First-principles data

Ge2SeS in Pmc21; HSE06 with spin–orbit coupling; undoped Seebeck coefficient with scattering by density of states (900 K): -257 μV/K
rhombohedral NbCu$_3$Te$_3$S in R3m, no. 160; r2SCAN with spin–orbit coupling (remark: The undoped crystal's own electrons and holes change the coefficient by 10 μV/K or more up to 10¹⁸ per cm³ at 900 K, and the second set's often at heavier doping and lower temperature too. Those values hang on the gap, and on giving electrons and holes the same relaxation time. r2SCAN usually makes a gap too narrow. HSE06 gives these bands a gap of 1.39 eV); undoped Seebeck coefficient with scattering by density of states (600 K): 785 μV/K; undoped Seebeck coefficient with scattering by density of states (900 K): 520 μV/K
hexagonal ZnSrSi in P6$_3$/mmc, no. 194; r2SCAN with spin–orbit coupling (remark: The undoped crystal's own electrons and holes change the coefficient by 10 μV/K or more up to 10²⁰ per cm³ at 300 K, up to 10²⁰ at 600 K and up to 10²¹ at 900 K, and the second set's often at heavier doping and lower temperature too. Those values, of which some even have their sign reversed, hang on the overlap, and on giving electrons and holes the same relaxation time. r2SCAN can close a real gap. HSE06 gives these bands no gap); undoped Seebeck coefficient with scattering by density of states (300 K): 16 μV/K; undoped Seebeck coefficient with scattering by density of states (600 K): 42 μV/K; undoped Seebeck coefficient with scattering by density of states (900 K): 48 μV/K
orthorhombic AuCs$_3$Ge$_4$ in Pmmn, no. 59; HSE06 with spin–orbit coupling; undoped Seebeck coefficient with scattering by density of states (600 K): -532 μV/K; undoped Seebeck coefficient with scattering by density of states (900 K): -330 μV/K
rhombohedral As$_2$TeSe$_2$ in R3m, no. 160; HSE06 with spin–orbit coupling; undoped Seebeck coefficient with scattering by density of states (600 K): -540 μV/K; undoped Seebeck coefficient with scattering by density of states (900 K): -356 μV/K
NdN in Fm-3m; r2SCAN with spin–orbit coupling (remark: The undoped crystal's own electrons and holes change the coefficient by 10 μV/K or more up to 10¹⁹ per cm³ at 300 K, up to 10²⁰ at 600 K and up to 10²⁰ at 900 K, and the second set's often at heavier doping and lower temperature too. Those values, of which some even have their sign reversed, hang on the gap, and on giving electrons and holes the same relaxation time. r2SCAN usually makes a gap too narrow. In the DFT code and without spin-orbit coupling, HSE06 gives these bands a gap of 0.58 eV); undoped Seebeck coefficient with scattering by density of states (300 K): -193 μV/K; undoped Seebeck coefficient with scattering by density of states (600 K): -128 μV/K; undoped Seebeck coefficient with scattering by density of states (900 K): -106 μV/K
monoclinic Cu$_2$B$_2$Se$_3$S in C2, no. 5; r2SCAN with spin–orbit coupling; undoped Seebeck coefficient with scattering by density of states (900 K): -504 μV/K
tetragonal Nb$_2$CuSrO$_6$F in I$\bar{4}$m2, no. 119; HSE06 with spin–orbit coupling; undoped Seebeck coefficient with scattering by density of states (900 K): -766 μV/K
monoclinic AuCuS$_4$ in P2/c, no. 13; r2SCAN with spin–orbit coupling (remark: The undoped crystal's own electrons and holes change the coefficient by 10 μV/K or more up to 10¹⁸ per cm³ at 300 K, up to 10¹⁹ at 600 K and up to 10²⁰ at 900 K, and the second set's often at heavier doping and lower temperature too. Those values, of which some even have their sign reversed, hang on the gap, and on giving electrons and holes the same relaxation time. r2SCAN usually makes a gap too narrow. HSE06 gives these bands a gap of 0.71 eV); undoped Seebeck coefficient with scattering by density of states (300 K): -152 μV/K; undoped Seebeck coefficient with scattering by density of states (600 K): -11 μV/K; undoped Seebeck coefficient with scattering by density of states (900 K): 22 μV/K
orthorhombic TiInCuS$_4$ in Imma, no. 74; HSE06 with spin–orbit coupling; undoped Seebeck coefficient with scattering by density of states (300 K): -233 μV/K; undoped Seebeck coefficient with scattering by density of states (600 K): -230 μV/K; undoped Seebeck coefficient with scattering by density of states (900 K): -199 μV/K
Sn3As4 in P-43m; HSE06 with spin–orbit coupling; undoped Seebeck coefficient with scattering by density of states (600 K): -848 μV/K; undoped Seebeck coefficient with scattering by density of states (900 K): -554 μV/K
tetragonal AuCu$_2$AsSe$_4$ in I$\bar{4}$2m, no. 121; r2SCAN with spin–orbit coupling (remark: The undoped crystal's own electrons and holes change the coefficient by 10 μV/K or more up to 10²¹ per cm³ at 300 K, up to 10²¹ at 600 K and up to 10²¹ at 900 K, and the second set's often at heavier doping and lower temperature too. Those values hang on the overlap, and on giving electrons and holes the same relaxation time. r2SCAN can close a real gap); undoped Seebeck coefficient with scattering by density of states (300 K): -2 μV/K; undoped Seebeck coefficient with scattering by density of states (600 K): 0 μV/K; undoped Seebeck coefficient with scattering by density of states (900 K): 5 μV/K
Tb₂SnS₅ in Pbam, no. 55; DFT-HSE06; undoped Seebeck coefficient with scattering by density of states (600 K): -775 μV/K; undoped Seebeck coefficient with scattering by density of states (900 K): -518 μV/K
trigonal InSiTe$_3$ in P$\bar{3}$1m, no. 162; r2SCAN with spin–orbit coupling (remark: The undoped crystal's own electrons and holes change the coefficient by 10 μV/K or more up to 10¹⁸ per cm³ at 600 K and up to 10¹⁹ at 900 K, and the second set's often at heavier doping and lower temperature too. Those values, of which some even have their sign reversed, hang on the gap, and on giving electrons and holes the same relaxation time. r2SCAN usually makes a gap too narrow. HSE06 gives these bands a gap of 0.81 eV); undoped Seebeck coefficient with scattering by density of states (300 K): 570 μV/K; undoped Seebeck coefficient with scattering by density of states (600 K): 45 μV/K; undoped Seebeck coefficient with scattering by density of states (900 K): -125 μV/K
defect chalcopyrite HgGa2Se4 in I-4; HSE06 with spin–orbit coupling; undoped Seebeck coefficient with scattering by density of states (900 K): -988 μV/K
orthorhombic BiSbTe in Pnma, no. 62; HSE06 with spin–orbit coupling; undoped Seebeck coefficient with scattering by density of states (300 K): 32 μV/K; undoped Seebeck coefficient with scattering by density of states (600 K): 6 μV/K; undoped Seebeck coefficient with scattering by density of states (900 K): -11 μV/K